Relaxed structures from a DFT study of CH3OH adsorbed on Ru(0001) precovered with 0.6 cymene per nm²

They can include metastable forms and reference structures, such as a clean host or a free molecule. Learned potentials proposed many of the starting structures, and made any amorphous part.

A slab (C11H18ORu100), relaxed in rev-vdW-DF2 with the first 50 atoms held:
130
Lattice="13.5531 0 0 -6.7765 11.7373 0 0 0 25" pbc="T T F"
Ru 0 1.565 6
Ru 2.711 1.565 6
Ru 5.421 1.565 6
Ru 8.132 1.565 6
Ru 10.842 1.565 6
Ru -1.355 3.912 6
Ru 1.355 3.912 6
Ru 4.066 3.912 6
Ru 6.777 3.912 6
Ru 9.487 3.912 6
Ru -2.711 6.26 6
Ru 0 6.26 6
Ru 2.711 6.26 6
Ru 5.421 6.26 6
Ru 8.132 6.26 6
Ru -4.066 8.607 6
Ru -1.355 8.607 6
Ru 1.355 8.607 6
Ru 4.066 8.607 6
Ru 6.776 8.607 6
Ru -5.421 10.955 6
Ru -2.711 10.955 6
Ru 0 10.955 6
Ru 2.711 10.955 6
Ru 5.421 10.955 6
Ru 1.355 0.782 8.138
Ru 4.066 0.782 8.138
Ru 6.777 0.782 8.138
Ru 9.487 0.782 8.138
Ru 12.198 0.782 8.138
Ru 0 3.13 8.138
Ru 2.711 3.13 8.138
Ru 5.421 3.13 8.138
Ru 8.132 3.13 8.138
Ru 10.843 3.13 8.138
Ru -1.355 5.477 8.138
Ru 1.355 5.477 8.138
Ru 4.066 5.477 8.138
Ru 6.777 5.477 8.138
Ru 9.487 5.477 8.138
Ru -2.711 7.825 8.138
Ru 0 7.825 8.138
Ru 2.711 7.825 8.138
Ru 5.421 7.825 8.138
Ru 8.132 7.825 8.138
Ru -4.066 10.172 8.138
Ru -1.355 10.172 8.138
Ru 1.355 10.172 8.138
Ru 4.066 10.172 8.138
Ru 6.777 10.172 8.138
Ru 0.002 1.565 10.274
Ru 2.708 1.567 10.274
Ru 5.417 1.564 10.272
Ru 8.131 1.564 10.287
Ru 10.844 1.57 10.288
Ru -1.359 3.911 10.27
Ru 1.356 3.91 10.269
Ru 4.06 3.916 10.264
Ru 6.782 3.913 10.276
Ru 9.482 3.915 10.27
Ru -2.715 6.263 10.278
Ru 0.005 6.26 10.276
Ru 2.708 6.257 10.273
Ru 5.418 6.263 10.277
Ru 8.132 6.263 10.252
Ru -4.071 8.601 10.283
Ru -1.36 8.606 10.283
Ru 1.35 8.61 10.273
Ru 4.059 8.613 10.285
Ru 6.772 8.611 10.276
Ru -5.426 10.954 10.268
Ru -2.716 10.955 10.277
Ru -0.002 10.959 10.268
Ru 2.71 10.959 10.283
Ru 5.421 10.959 10.269
Ru 1.356 0.779 12.343
Ru 4.068 0.78 12.341
Ru 6.75 0.786 12.332
Ru 12.225 0.779 12.336
Ru 0.013 3.12 12.335
Ru 2.71 3.131 12.342
Ru 5.387 3.106 12.326
Ru 8.108 3.103 12.348
Ru 10.886 3.115 12.333
Ru -1.307 5.465 12.332
Ru 1.368 5.477 12.338
Ru 4.034 5.462 12.33
Ru -2.673 7.845 12.347
Ru 0.007 7.83 12.339
Ru 2.695 7.822 12.336
Ru 5.368 7.854 12.344
Ru -4.062 10.2 12.333
Ru -1.357 10.172 12.343
Ru 1.341 10.158 12.333
Ru 4.071 10.169 12.33
Ru 6.774 10.212 12.334
Ru 9.495 0.781 12.381
Ru 6.75 5.469 12.355
Ru 9.546 5.464 12.442
Ru 8.127 7.849 12.392
C 8.173 4.728 14.358
C 6.979 5.55 14.499
C 9.604 6.707 14.473
H 8.042 3.653 14.594
C 9.502 5.272 14.58
H -1.268 5.556 14.576
C 7.129 6.981 14.616
C 8.429 7.565 14.558
H 5.034 7.654 14.599
H 8.449 0.343 14.704
O 9.3 0.834 14.668
H 10.712 3.499 14.667
H -2.994 7.176 14.752
H 6.09 5.089 14.941
H 8.566 8.567 14.974
C 5.984 7.778 15.177
H 6.216 8.85 15.23
H 3.616 10.857 15.226
C 10.536 4.41 15.299
H 11.224 0.7 15.359
C 10.272 0.177 15.515
C -1.677 5.101 15.508
H -0.919 4.385 15.855
H -1.754 5.916 16.246
H 5.74 7.408 16.19
H 9.086 3.301 16.524
H 9.955 0.261 16.566
C 9.986 3.918 16.65
H 10.744 3.313 17.169
H 9.732 4.774 17.295

A slab (C11H18ORu100), relaxed in rev-vdW-DF2 with the first 50 atoms held:
130
Lattice="13.5531 0 0 -6.7765 11.7373 0 0 0 25" pbc="T T F"
Ru 0 1.565 6
Ru 2.711 1.565 6
Ru 5.421 1.565 6
Ru 8.132 1.565 6
Ru 10.842 1.565 6
Ru -1.355 3.912 6
Ru 1.355 3.912 6
Ru 4.066 3.912 6
Ru 6.777 3.912 6
Ru 9.487 3.912 6
Ru -2.711 6.26 6
Ru 0 6.26 6
Ru 2.711 6.26 6
Ru 5.421 6.26 6
Ru 8.132 6.26 6
Ru -4.066 8.607 6
Ru -1.355 8.607 6
Ru 1.355 8.607 6
Ru 4.066 8.607 6
Ru 6.776 8.607 6
Ru -5.421 10.955 6
Ru -2.711 10.955 6
Ru 0 10.955 6
Ru 2.711 10.955 6
Ru 5.421 10.955 6
Ru 1.355 0.782 8.138
Ru 4.066 0.782 8.138
Ru 6.777 0.782 8.138
Ru 9.487 0.782 8.138
Ru 12.198 0.782 8.138
Ru 0 3.13 8.138
Ru 2.711 3.13 8.138
Ru 5.421 3.13 8.138
Ru 8.132 3.13 8.138
Ru 10.843 3.13 8.138
Ru -1.355 5.477 8.138
Ru 1.355 5.477 8.138
Ru 4.066 5.477 8.138
Ru 6.777 5.477 8.138
Ru 9.487 5.477 8.138
Ru -2.711 7.825 8.138
Ru 0 7.825 8.138
Ru 2.711 7.825 8.138
Ru 5.421 7.825 8.138
Ru 8.132 7.825 8.138
Ru -4.066 10.172 8.138
Ru -1.355 10.172 8.138
Ru 1.355 10.172 8.138
Ru 4.066 10.172 8.138
Ru 6.777 10.172 8.138
Ru 1.352 8.609 10.248
Ru -0.002 1.566 10.273
Ru 2.71 1.566 10.276
Ru 5.42 1.567 10.273
Ru 8.128 1.567 10.27
Ru 10.842 1.566 10.276
Ru -1.357 3.913 10.276
Ru 1.352 3.912 10.284
Ru 4.067 3.917 10.274
Ru 6.777 3.914 10.277
Ru 9.484 3.914 10.267
Ru -2.715 6.262 10.27
Ru 0.004 6.262 10.276
Ru 2.707 6.259 10.277
Ru 5.419 6.26 10.27
Ru 8.13 6.257 10.278
Ru -4.068 8.607 10.273
Ru -1.356 8.606 10.278
Ru 4.065 8.611 10.278
Ru 6.773 8.604 10.272
Ru -5.423 10.955 10.276
Ru -2.715 10.958 10.283
Ru 0.001 10.958 10.277
Ru 2.711 10.95 10.277
Ru 5.42 10.958 10.284
Ru 1.356 0.782 12.339
Ru 4.055 0.805 12.337
Ru 6.777 0.828 12.329
Ru 9.495 0.821 12.333
Ru 12.19 0.783 12.34
Ru -0.004 3.136 12.34
Ru 2.717 3.133 12.342
Ru 5.407 3.112 12.334
Ru 8.145 3.111 12.332
Ru 10.841 3.132 12.342
Ru 4.076 5.443 12.325
Ru -1.385 5.451 12.333
Ru 9.512 5.481 12.335
Ru -2.749 7.802 12.331
Ru 5.456 7.832 12.324
Ru 8.146 7.846 12.335
Ru -4.09 10.17 12.337
Ru 6.779 10.164 12.342
Ru 1.358 5.426 12.355
Ru 6.776 5.471 12.384
Ru -0.03 7.806 12.365
Ru 2.749 7.804 12.401
Ru -1.397 10.198 12.363
Ru 1.358 10.21 12.366
Ru 4.114 10.194 12.355
H -1.761 10.406 14.202
C 1.433 7.147 14.412
C 2.673 9.253 14.415
C 2.709 7.814 14.544
C 0.177 7.867 14.525
C 1.435 10.001 14.528
C 0.174 9.307 14.606
O 6.902 5.608 14.654
H 1.404 6.078 14.685
H 7.765 6.078 14.688
H 3.594 9.796 14.689
H -0.665 7.311 14.936
H 1.512 11.008 14.937
H 3.91 6.071 14.995
H 4.816 7.606 15.011
C -1.074 10.041 15.072
H 6.534 0.334 15.167
H 7.796 3.763 15.158
H 6.018 3.892 15.34
C 3.847 7.141 15.264
H -2.425 8.321 15.266
C 6.97 4.42 15.479
C -0.786 11.355 15.804
C -2.046 9.164 15.866
H 5.04 0.095 16.082
H -2.919 9.763 16.162
H 3.707 7.211 16.359
H 7.095 4.717 16.531
H -0.202 11.172 16.72
H -1.564 8.771 16.776

A slab (C11H18ORu100), relaxed in rev-vdW-DF2 with the first 50 atoms held:
130
Lattice="13.5531 0 0 -6.7765 11.7373 0 0 0 25" pbc="T T F"
Ru 0 1.565 6
Ru 2.711 1.565 6
Ru 5.421 1.565 6
Ru 8.132 1.565 6
Ru 10.842 1.565 6
Ru -1.355 3.912 6
Ru 1.355 3.912 6
Ru 4.066 3.912 6
Ru 6.777 3.912 6
Ru 9.487 3.912 6
Ru -2.711 6.26 6
Ru 0 6.26 6
Ru 2.711 6.26 6
Ru 5.421 6.26 6
Ru 8.132 6.26 6
Ru -4.066 8.607 6
Ru -1.355 8.607 6
Ru 1.355 8.607 6
Ru 4.066 8.607 6
Ru 6.776 8.607 6
Ru -5.421 10.955 6
Ru -2.711 10.955 6
Ru 0 10.955 6
Ru 2.711 10.955 6
Ru 5.421 10.955 6
Ru 1.355 0.782 8.138
Ru 4.066 0.782 8.138
Ru 6.777 0.782 8.138
Ru 9.487 0.782 8.138
Ru 12.198 0.782 8.138
Ru 0 3.13 8.138
Ru 2.711 3.13 8.138
Ru 5.421 3.13 8.138
Ru 8.132 3.13 8.138
Ru 10.843 3.13 8.138
Ru -1.355 5.477 8.138
Ru 1.355 5.477 8.138
Ru 4.066 5.477 8.138
Ru 6.777 5.477 8.138
Ru 9.487 5.477 8.138
Ru -2.711 7.825 8.138
Ru 0 7.825 8.138
Ru 2.711 7.825 8.138
Ru 5.421 7.825 8.138
Ru 8.132 7.825 8.138
Ru -4.066 10.172 8.138
Ru -1.355 10.172 8.138
Ru 1.355 10.172 8.138
Ru 4.066 10.172 8.138
Ru 6.777 10.172 8.138
Ru 5.418 6.262 10.248
Ru -0.003 1.567 10.267
Ru 2.709 1.565 10.276
Ru 5.418 1.564 10.284
Ru 8.133 1.569 10.272
Ru 10.844 1.568 10.278
Ru -1.356 3.911 10.277
Ru 1.352 3.915 10.27
Ru 4.07 3.915 10.277
Ru 6.773 3.911 10.278
Ru 9.486 3.914 10.27
Ru -2.714 6.256 10.274
Ru -0.003 6.26 10.273
Ru 2.708 6.258 10.277
Ru 8.131 6.264 10.277
Ru -4.067 8.61 10.284
Ru -1.356 8.608 10.276
Ru 1.35 8.61 10.283
Ru 4.067 8.609 10.278
Ru 6.777 8.603 10.276
Ru -5.422 10.956 10.276
Ru -2.713 10.956 10.273
Ru -0.001 10.956 10.276
Ru 2.71 10.957 10.274
Ru 5.417 10.957 10.27
Ru 1.353 0.783 12.342
Ru 4.061 0.789 12.34
Ru 6.785 0.784 12.342
Ru 9.476 0.759 12.335
Ru 12.207 0.76 12.335
Ru 0.023 3.128 12.332
Ru 2.681 3.103 12.333
Ru 8.143 3.097 12.324
Ru -1.347 5.499 12.334
Ru 1.316 5.454 12.329
Ru 9.522 5.486 12.325
Ru -2.71 7.818 12.342
Ru -0.025 7.823 12.337
Ru -4.074 10.173 12.34
Ru -1.355 10.172 12.339
Ru 1.345 10.194 12.337
Ru 4.067 10.217 12.331
Ru 6.784 10.211 12.333
Ru 5.426 3.078 12.355
Ru 10.847 3.134 12.384
Ru 4.035 5.456 12.366
Ru 6.815 5.454 12.401
Ru 2.667 7.848 12.363
Ru 8.178 7.848 12.355
Ru 5.423 7.86 12.365
H 2.303 8.057 14.202
C 5.522 4.794 14.414
C 6.723 6.922 14.412
C 4.253 5.492 14.528
C 6.785 5.484 14.544
C 5.471 7.649 14.525
C 4.222 6.93 14.605
H 10.837 1.978 14.692
O 10.792 2.96 14.655
H 5.512 3.725 14.689
H 7.633 7.483 14.685
H 3.42 4.92 14.937
H 5.53 8.657 14.935
H 8.021 3.766 15.01
H 8.895 5.319 14.993
C 2.962 7.642 15.071
H -0.722 3.154 15.166
H 1.62 5.906 15.161
H -1.755 4.609 15.336
C 7.938 4.837 15.262
H 3.776 9.671 15.272
C -1.714 3.522 15.48
C 1.968 6.734 15.801
C 3.234 8.921 15.869
H 1.079 7.317 16.079
H 2.278 9.377 16.165
H 7.808 4.923 16.358
H 11.646 3.267 16.533
H 2.418 6.317 16.716
H 3.815 8.698 16.778
